{"formula": "Pd8Se7S", "sg": "P1", "case": "at 3 GPa", "xc": "r2SCAN meta-GGA", "longest Pd bond length in the first coordination shell [angstrom]": 2.469, "ΔV/V [%]": -2.611}
{"formula": "hexagonal Pd5Ni", "sg": "P-62m, no. 189", "xc": "EAM (force field)", "cell volume per atom [Å³/atom]": 14}